Calculated properties

compound & case & functional & remark & electron energy E$_{max}$ at peak ionization cross section [eV] \\
\hline
gaseous SnMe2(OMe)2 & name: dimethoxodimethyltin & binary-encounter-Bethe (BEB) theory on G0W0 levels//ωB97X-D3(BJ) & not checked against measurements & 76 \\
gaseous BMe3(OMe2) & name: (dimethyl ether)trimethylboron & binary-encounter-Bethe (BEB) theory on G0W0 levels//ωB97X-D3(BJ) & not checked against measurements & 74 \\